DFT results

When an O atom (neighbours Ga at 1.87 Å (which has 4 O), Zn at 2.02 Å (4 O), Zn at 2.05 Å (4 O), Ga at 2.13 Å (4 O); 2.53 Å from the defect) at an O vacancy holding two H (charge 0; as two H on metals; the missing O was bonded to 2 In, 1 Ga and 1 Zn; nearest metals Ga at 1.7 Å, Zn at 2.1 Å, In at 2.5 Å, In at 2.8 Å and Ga at 2.9 Å) in InGaZnO₄ in a low-density amorphous state at 5.53 g/cm³ is calculated with r²SCAN ΔSCF (remark: not checked against measurements; a learned potential made the glass), the O 1s XPS binding energy shift vs. the mean over O atoms in the defect-free film is 0.12 eV.
When an O atom (neighbours Ga at 1.86 Å (which has 4 O), Zn at 2.02 Å (4 O), Zn at 2.12 Å (4 O), Ga at 2.17 Å (4 O); 2.31 Å from the defect) at interstitial H (charge -1; as H on metal; nearest metals Ga at 1.6 Å, Zn at 1.8 Å, Zn at 2.8 Å, Ga at 2.9 Å and Ga at 2.9 Å) in amorphous gallium zinc oxide with an atomic Ga:Zn ratio of 1:2 is calculated with r²SCAN ΔSCF (remark: not checked against measurements; a learned potential made the glass; usually not the lowest form at this charge; without the cell's charged background, about 0.2 eV higher per unit of positive charge), the O 1s XPS binding energy shift vs. the mean over O atoms in the defect-free film is -0.02 eV.